V4Al2CN in P-3m1, (10-10) surface by r2SCAN meta-GGA -> surface energy σ 2.10 J m-2